Task: estimate the RPBE//rev-vdW-DF2 result for the reaction Ru(CH2CHCHCH2)(PhEt)* → Ru(PhEt)* + CH2CHCHCH2* on Ru(0001) precovered with 10.1 H per nm² (1.59 nm² cell, PhEt: ethylbenzene) (remark: the barrier may be far too high, as the path may not begin at the reactant's lowest pose; the search may have missed a lower arrangement of the layer; the saddle is mainly another motion than the bond's breaking).
Answer: barrier height from the adsorbed reactant to the transition state 1.58 eV, E$_{TS}$ relative to the gas-phase reactant 1.60 eV and E$_{TS}$(covered) − E$_{TS}$(clean), both relative to the gas phase 1.14 eV

Q: What does RPBE//rev-vdW-DF2 give for the elementary step CH$_3$N(CH$_2$)CH$_3$* → CH$_3$N(CH)CH$_3$* + H* at the Al/Rh-terminated (110) surface of RhAl?
A: The barrier height from the adsorbed reactant to the transition state is 0.74 eV.

Task: estimate the r2SCAN+rVV10//rev-vdW-DF2 result for H$_2$O* → OH* + H* on Mo(321) (remark: the same calculation in rev-vdW-DF2 missed its lab check).
Answer: barrier height from the adsorbed reactant to the transition state 0.39 eV and E$_{TS}$ relative to the gas-phase reactant -0.58 eV

Q: What does r2SCAN+rVV10//rev-vdW-DF2 give for the reaction C2H2* → 2 CH* on Al/Ni-terminated NiAl(110) (remark: the same calculation in rev-vdW-DF2 missed its lab check)?
A: The barrier height from the adsorbed reactant to the transition state is 1.57 eV and the E$_{TS}$ relative to the gas-phase reactant is -0.88 eV.

Q: What does optB88-vdW//rev-vdW-DF2 give for TaF$_4$* → TaF$_3$* + F* on the N-terminated ε-TaN(10-11) surface (remark: the same calculation in rev-vdW-DF2 missed its lab check)?
A: The barrier height from the adsorbed reactant to the transition state is 0.46 eV.

Task: estimate the r2SCAN+rVV10//rev-vdW-DF2 result for the reaction MoO2(NH3)Cl* → MoO2(NH2)Cl* + H* on Mo/N-terminated β-Mo2N(001) (remark: the same calculation in rev-vdW-DF2 missed its lab check).
Answer: barrier height from the adsorbed reactant to the transition state 0.53 eV

Task: estimate the RPBE//rev-vdW-DF2 result for the reaction SiBr3* → SiBr2* + Br* on Si-terminated hexagonal MoSi2(10-11) (remark: the surface itself rearranges).
Answer: barrier height from the adsorbed reactant to the transition state 0.10 eV

Task: estimate the RPBE//rev-vdW-DF2 result for the surface reaction CCCCC(a) → CCC(a) + C2(a) on Si-terminated MnP-structured RhSi(011) (axes b < a < c) (remark: a much lower path may exist).
Answer: barrier height from the adsorbed reactant to the transition state 1.97 eV

Q: What does rev-vdW-DF2 give for NH$_2$N* → NH$_2$* + N* on Rh(111) (remark: this method missed its lab check)?
A: The barrier height from the adsorbed reactant to the transition state is 0.81 eV.

Task: estimate the optB88-vdW//rev-vdW-DF2 result for the reaction Ru(tmm)(CO)* → Ru(tmm)* + CO* on Al-terminated RuAl(100) (tmm: trimethylenemethane) (remark: the same calculation in rev-vdW-DF2 missed its lab check).
Answer: barrier height from the adsorbed reactant to the transition state 1.47 eV

Q: What does rev-vdW-DF2 give for the reaction C2H6* → C2H5* + H* on N/Ti-terminated TiN(100) (remark: this method missed its lab check)?
A: The barrier height from the adsorbed reactant to the transition state is 1.45 eV and the E$_{TS}$ relative to the gas-phase reactant is 1.19 eV.

Task: estimate the r2SCAN+rVV10//rev-vdW-DF2 result for the reaction BH2OC(CF3)(CHC(CF3)(O))* → BHOC(CF3)(CHC(CF3)(O))* + H* on Cu(111) (remark: the same calculation in rev-vdW-DF2 missed its lab check).
Answer: barrier height from the adsorbed reactant to the transition state 0.28 eV and E$_{TS}$ relative to the gas-phase reactant -0.67 eV

Q: What does r2SCAN+rVV10//rev-vdW-DF2 give for the reaction AlH2(iPr-amd)* → AlH2* + iPr-amd* on Al-terminated θ-CuAl2(001) (iPr-amd: N,N'-diisopropylacetamidinate) (remark: the same calculation in rev-vdW-DF2 missed its lab check; the barrier may be too low, as DFT didn't follow the whole path; DFT didn't follow the whole path)?
A: The barrier height from the adsorbed reactant to the transition state is 1.07 eV and the E$_{TS}$ relative to the gas-phase reactant is -1.14 eV.

Q: What does optB88-vdW//rev-vdW-DF2 give for the reaction Ti(C2H5)Br3* → TiBr3* + C2H5* on Al-terminated γ-TiAl(110) (remark: the same calculation in rev-vdW-DF2 missed its lab check)?
A: The barrier height from the adsorbed reactant to the transition state is 0.69 eV.

Task: estimate the optB88-vdW//rev-vdW-DF2 result for *SiF$_4$ → *SiF$_3$ + *F on C54-TiSi$_2$(111) (Si-terminated) (remark: the same calculation in rev-vdW-DF2 missed its lab check; DFT didn't follow the whole path).
Answer: barrier height from the adsorbed reactant to the transition state 0.79 eV and E$_{TS}$ relative to the gas-phase reactant 0.52 eV

Q: What does r2SCAN+rVV10//rev-vdW-DF2 give for the reaction AlHBr* → AlBr* + H* on Al-terminated Al3Ti(110) (remark: the same calculation in rev-vdW-DF2 missed its lab check)?
A: The barrier height from the adsorbed reactant to the transition state is 0.41 eV.

Task: estimate the optB88-vdW//rev-vdW-DF2 result for the reaction Ir(EtCp)(cod)* → Ir(cyclo[CCH2CH2CHCHCH2CH2CH])(EtCp)* + H* on Ir(111) precovered with 3.7 NH per nm² (1.61 nm² cell, cod: 1,5-cyclooctadiene) (remark: the same calculation in rev-vdW-DF2 missed its lab check on clean surfaces' barriers; the search may have missed a lower arrangement of the layer).
Answer: barrier height from the adsorbed reactant to the transition state 0.76 eV

Q: What does rev-vdW-DF2 give for the reaction Al(Me-amd)* → Al* + Me-amd* on Ni(111) (Me-amd: N,N'-dimethylacetamidinate) (remark: this method missed its lab check; DFT didn't follow the whole path)?
A: The barrier height from the adsorbed reactant to the transition state is 1.00 eV.

Task: estimate the rev-vdW-DF2 result for the reaction CH3C(C)NCCHN* → CH3C(C)NC* + HCN* on Al/Co-terminated CoAl(110) (remark: this method missed its lab check).
Answer: barrier height from the adsorbed reactant to the transition state 1.28 eV

Task: estimate the optB88-vdW//rev-vdW-DF2 result for Hf(NH$_3$)_ads → Hf_ads + NH$_3$_ads on Hf/N-terminated HfN(100) (remark: the same calculation in rev-vdW-DF2 missed its lab check; the program warned about an electronic state).
Answer: barrier height from the adsorbed reactant to the transition state 0.55 eV

Q: What does rev-vdW-DF2 give for loss of one F atom from adsorbed SiFI2 to the surface, forming SiI2* and F*, on Si-terminated NbSi2(10-12) (remark: this method missed its lab check)?
A: The barrier height from the adsorbed reactant to the transition state is 0.59 eV.

Q: What does rev-vdW-DF2 give for the reaction cyclo[C(CH2CH3)(SiH2)CHCHCHCH]* → cyclo[C(CH2CH3)(SiH)CHCHCHCH]* + H* on Ni/Si-terminated NiSi(111) (remark: this method missed its lab check; the surface itself rearranges; a lower path, on which other bonds change too, may exist; the barrier may be too low, as DFT didn't follow the whole path)?
A: The barrier height from the adsorbed reactant to the transition state is 0.25 eV.

Q: What does optB88-vdW//rev-vdW-DF2 give for CHCCHCO* → CCCHCO* + H* on the Si-terminated CoSi$_2$(111) surface (remark: the same calculation in rev-vdW-DF2 missed its lab check)?
A: The barrier height from the adsorbed reactant to the transition state is 1.49 eV and the E$_{TS}$ relative to the gas-phase reactant is -1.54 eV.

Task: estimate the r2SCAN+rVV10//rev-vdW-DF2 result for loss of one H atom from adsorbed SiHCH3 to the surface, forming SiCH3* and H*, on Si-terminated TaSi2(10-12) (remark: the same calculation in rev-vdW-DF2 missed its lab check; the surface itself rearranges).
Answer: barrier height from the adsorbed reactant to the transition state 0.08 eV

Task: estimate the rev-vdW-DF2 result for the BN dissociation step (BN* → B* + N*) on IrSi(011) with Si termination in the b < a < c setting (remark: this method missed its lab check).
Answer: barrier height from the adsorbed reactant to the transition state 2.75 eV